Task: estimate the r2SCAN+rVV10 result for Zn2In2Se5 in P21.
Answer: atomic volume 25.9 Å3/atom

Q: What does r2SCAN+rVV10 give for AuRuF7 in Pnma?
A: The atomic volume is 14.9 Å3/atom.

Q: What does r2SCAN+rVV10 give for O5Si2Sn in C2?
A: The net magnetization is 0.00 μB/atom.

Task: estimate the DFT-r2SCAN result for AlN4TaTi in Pnma.
Answer: net magnetization 0.00 μB/atom

Q: What does DFT-r2SCAN give for As2CaGe2 in R-3m?
A: The formation enthalpy is -0.47 eV atom⁻¹.

Task: estimate the DFT-r2SCAN result for N2Re in Fd-3m.
Answer: net magnetization 0.00 μB/atom

Q: What does r2SCAN+rVV10 give for Ni4P3Ti2 in Pnma?
A: The atomic volume is 11.8 Å3/atom.

Task: estimate the DFT-r2SCAN result for the Os8TaTi(010) surface in Pm.
Answer: E_surf 2.59 J/m²

Task: estimate the DFT-r2SCAN result for LiMgPdSn-type CoFeSnTi.
Answer: ρ 8.32 g/cm3, energy above the convex hull of competing phases 57 meV per atom, cohesive energy (E_coh) 4.57 eV atom⁻¹ and electronic density of states at the Fermi level N(E_F) 0.32 per eV per atom

Task: estimate the r2SCAN+rVV10 result for ZrCoNi2P in Pmmn.
Answer: formation enthalpy -0.74 eV atom⁻¹

Task: estimate the r2SCAN+rVV10 result for Rh5As2 in Cmcm (remark: the magnetic order is undecided).
Answer: site magnetic moment (max.) 0.20 μB, magnetisation μ_0M 0.01 T, magnitude of the spin polarisation of the Fermi-level density of states 2 % and energy of the lowest non-ferromagnetic order relative to the ferromagnetic state 0.0 meV per magnetic atom

Q: What does r2SCAN+rVV10 give for GaInPb2Te5 in Pna2_1?
A: The ρ is 6.53 g/cm3 and the cohesive energy (E_coh) is 3.12 eV atom⁻¹.

Q: What does DFT-r2SCAN give for CuV in P2_1/m?
A: The site magnetic moment (max.) is 1.33 μB, the magnetisation μ_0M is 0.00 T and the magnitude of the spin polarisation of the Fermi-level density of states is 0.00 %.

Q: What does r2SCAN+U give for Co3Cu3O8 in C2/m?
A: The ρ is 6.26 g/cm3.

Task: estimate the r2SCAN+U result for CrFe2GaO6 in Cm.
Answer: atomic volume 10.9 Å3/atom

Q: What does DFT-r2SCAN give for BeCr2O4 in Fd-3m?
A: The atomic volume is 8.8 Å3/atom.